DFT results

According to r2SCAN, a peroxide defect formed by hole self-trapping (charge state +2) in low-density a-InGaZnO4 (4.75 g/cm³) (charge +2, as a peroxide ion, with O bonded to Zn at 2.03 Å, Ga at 2.05 Å, In at 2.27 Å, and O bonded to Zn at 1.98 Å, In at 2.46 Å) (remark: a learned potential made the glass; the holes would rather be in the valence band) has an O–O bond distance of 1.503 Å, a highest harmonic frequency from a partial Hessian of the defect atoms only of 831 1/cm and an average net Bader charge on that O of -0.71 e.